formula  space group  method  total magnetic moment per atom [μ_B/atom]
Y₂BrF₅  No. 147  DFT-r2SCAN  0.0
Heusler Rh₂ZrSn  -  DFT-r2SCAN  0.0
RbSnBr₂Cl  No. 62  r²SCAN+rVV10  0.0
FeWN₂  No. 194  DFT-r2SCAN  1.0